DFT-r2SCAN gives H substituting for O in scheelite-type CaMoO4 (space group I41/a) (1 in 16) a net spin magnetic moment per cell of 1 μB.

DFT-PBEsol predicts that the neutral point defect V_Pt in NiPtFe2 (space group I4/mmm, #139) (simulation box of 32 atoms) (remark: doubtful) has a net spin magnetic moment per cell of 50.81 μB.

mTASK gives the point defect Sc_Ba in TaLaBa2O6 (space group R-3, #148) (1 in every 8 substituted) a net spin magnetic moment per cell of 1 μB and a largest on-site spin moment of 0.509 μB.

DFT-PBEsol predicts that the neutral point defect V_P (site 1 of 3) in Ga4P3Sb (space group P3m1, #156) (simulation box of 32 atoms) (remark: doubtful: the moment doesn't fit the electron count, so bands are partly filled on this k-mesh) has a net spin magnetic moment per cell of 0.556 μB and a largest on-site spin moment of 0.076 μB.

DFT (LDA) predicts that Sb substituting for S (site 2 of 2) in AgGaS2 (space group Pna21) (1 in 16) has a net spin magnetic moment per cell of 1 μB and a largest on-site spin moment of 0.517 μB.

DFT-r2SCAN predicts that the neutral point defect V_I in a sheet of CuI (simulation box of 36 atoms) has a net spin magnetic moment per cell of 1 μB and a largest on-site spin moment of 0.111 μB.

SCAN gives the point defect Hf_Cu in chalcopyrite GaCuS2 (1 in every 8 substituted) (remark: doubtful: the moment doesn't fit the electron count, so bands are partly filled on this k-mesh) a net spin magnetic moment per cell of 1.657 μB and a largest on-site spin moment of 0.659 μB.

mTASK predicts that the point defect Pb_Ga (site 2 of 3) in AlGaO3 (space group Cm, #8) (1 in every 9 substituted) has a net spin magnetic moment per cell of 1 μB and a largest on-site spin moment of 0.295 μB.

DFT-r2SCAN gives the point defect N_O (site 4 of 4) in Sn3HfO8 (space group P2, #3) (1 in every 16 substituted) a net spin magnetic moment per cell of 1 μB and a largest on-site spin moment of 0.766 μB.

DFT-PBEsol predicts that a neutral Ti-on-Na antisite in Na2TiF6 (space group P-31m) (27-atom cell) has a net spin magnetic moment per cell of 3 μB and a largest on-site spin moment of 0.941 μB.

DFT (LDA) predicts that N substituting for O (site 3 of 4) in YScTi2O7 (space group C2) (14.3% N) has a net spin magnetic moment per cell of 1 μB and a largest on-site spin moment of 0.270 μB.

DFT-PBEsol predicts that the point defect Rh_Sn in K2NiF4-type SnBa2O4 (1 in every 5 substituted) has a net spin magnetic moment per cell of 1 μB and a largest on-site spin moment of 0.512 μB.

DFT-PBEsol gives the point defect W_Ge in thortveitite-type Sc2Ge2O7 (1 in every 6 substituted) a net spin magnetic moment per cell of 2 μB.

DFT-PBEsol predicts that the neutral point defect Cu_In in Al4InCuO8 (space group F-43m, #216) (simulation box of 56 atoms) has a net spin magnetic moment per cell of 2 μB and a largest on-site spin moment of 0.377 μB.

SOGGA predicts that the point defect Cr_Ni in PtNiLa2O6 (space group C2/m, #12) (1 in every 4 substituted) (remark: not the ground state) has a net spin magnetic moment per cell of 8.032 μB.

DFT-PBEsol predicts that the point defect Bi_Se in zinc-blende BeSe (1 in every 27 substituted) (remark: doubtful) has a net spin magnetic moment per cell of 0.250 μB and a largest on-site spin moment of 0.041 μB.

DFT-PBEsol gives the neutral point defect Ti_V in a sheet of V2TiSe6 (simulation box of 27 atoms) (remark: doubtful) a net spin magnetic moment per cell of 3.344 μB.

optB88-vdW predicts that Sb substituting for W in WMo2Se2Te4 (space group P-6m2) (1 in 4) (remark: doubtful) has a net spin magnetic moment per cell of 0.002 μB and a largest on-site spin moment of 0.001 μB.

DFT-PBEsol gives CoLi17O18 (space group C2, #5) (intermediate pair) a net spin magnetic moment per cell of 4 μB and a largest on-site spin moment of 1.288 μB.

DFT (LDA) gives P substituting for O in layered LiCrO2 (space group R-3m) (1 in 14) (remark: not the ground state) a net spin magnetic moment per cell of 20 μB and a largest on-site spin moment of 2.558 μB.

r2SCAN+rVV10 gives the point defect Ir_Zn in ZnTe (space group F-43m, #216) (1 in every 16 substituted) a net spin magnetic moment per cell of 3 μB and a largest on-site spin moment of 1.413 μB.

AM05 predicts that the point defect Cd_Si in beta-Sr2SiO4 (1 in every 4 substituted) has a net spin magnetic moment per cell of 0.000 μB and a largest on-site spin moment of 0.000 μB.

DFT-PBEsol predicts that a neutral F vacancy (site 1 of 2) in Li2SnF6 (space group P42/mnm) (36-atom cell) has a net spin magnetic moment per cell of 1 μB and a largest on-site spin moment of 0.371 μB.

DFT-PBEsol predicts that the point defect Sb_Si in Zr2Ge3SiN8 (space group R3m, #160) (1 in every 4 substituted) has a net spin magnetic moment per cell of 0.926 μB and a largest on-site spin moment of 0.235 μB.